{"formula": "Fe2Al", "case": "(0001)-oriented slab, ≈10-Å-thick layer, film plane {111} in the underlying cubic frame, outermost Fe exchanged for Mn", "xc": "HSE06", "density of states N(E) averaged over approximately EF ± 0.2 eV [states/eV per atom]": 0.310, "spin polarisation near the Fermi level [%]": 2.57, "largest local magnetic moment (spin contribution) [μ_B]": 4.051}
{"formula": "MnNiCd6", "sg": "P4/mmm", "xc": "PET-OMat-S (machine-learned potential)", "average volume per atom [Å³ per atom]": 18.2}